crystal	case	theory	remark	result
amorphous-phase InGaZnO4	Zn atom (bonded to 4 O; to 5 O without the defect; 2.45 Å from the defect) at an O vacancy (charge +2; the missing O was bonded to 3 In and 1 Zn; nearest metals In at 2.2 Å, In at 2.4 Å, Zn at 2.5 Å, In at 2.5 Å and Zn at 3.1 Å)	r2SCAN	such values missed their lab check; a learned potential made the glass	quadrupole coupling C_Q of ⁶⁷Zn 21.5 MHz; field-gradient asymmetry η 0.82
amorphous In-Ga-Zn-O (In:Ga:Zn = 5:1:3)	Zn atom (bonded to 4 O at 1.91 to 2.31 Å), defect-free, quenched sample 4	HSE06 on r²SCAN geometries	such values missed their lab check; a learned potential made the glass	quadrupole coupling C_Q of ⁶⁷Zn 35.8 MHz
amorphous In-Ga-Zn-O (In:Ga:Zn = 1:1:2)	Zn atom (bonded to 4 O; 2.10 Å from the defect) at an O vacancy (charge 0; the missing O was bonded to 2 Ga and 1 Zn; nearest metals Ga at 1.4 Å, Ga at 1.4 Å, Zn at 2.1 Å, In at 3.1 Å and Zn at 3.2 Å)	r2SCAN	such values missed their lab check; a learned potential made the glass	quadrupole coupling C_Q of ⁶⁷Zn 15.1 MHz; field-gradient asymmetry η 0.34
amorphous In-Ga-Zn-O (In:Ga:Zn = 1:1:4)	Zn atom (bonded to 4 O at 1.94 to 2.01 Å), defect-free, quenched sample 2	LAK on r²SCAN geometries	such values missed their lab check; a learned potential made the glass; the sign means little, as η is near 1	quadrupole coupling C_Q of ⁶⁷Zn 14.6 MHz
non-crystalline In-Zn oxide of metal composition In:Zn = 1:3	Zn atom (bonded to 4 O; to 5 O without the defect; 2.66 Å from the defect) at an O vacancy holding one H (charge -1; as H on metal; the missing O was bonded to 3 In and 1 Zn; nearest metals In at 1.7 Å, Zn at 2.0 Å, Zn at 2.2 Å, Zn at 2.7 Å and Zn at 3.0 Å)	r2SCAN	such values missed their lab check; a learned potential made the glass; it may ionize in a larger cell; metals trap two of the electrons, and in HSE06 such forms are almost never as stable as charge +1	quadrupole coupling C_Q of ⁶⁷Zn 14.6 MHz; field-gradient asymmetry η 0.49
amorphous In-Ga-Zn-O (In:Ga:Zn = 2:1:2)	Zn atom (bonded to 4 O at 1.93 to 1.97 Å), defect-free, quenched sample 3	r²SCAN with semicore states	such values missed their lab check; a learned potential made the glass	quadrupole coupling C_Q of ⁶⁷Zn 17.9 MHz